Computed values

1. Q³ α-cristobalite SiO2(101) surface (4.9 SiOH nm⁻²), band of the O-H stretch of hydrogen-bonded OH bonded to Si (the higher in wavenumber of 2 such; one mode per cell) at the reacting site before the step O-Ru(C5H5)(CO)2* + H2O → O-Ru(OH)(CO)2* + CpH (earlier: RuCpEt(CO)2 binds at O-H and loses Et as C2H6), 1.6 nm² surface cell: GGA-PBEsol mean length of the bonds involved in the stretch 0.990 angstrom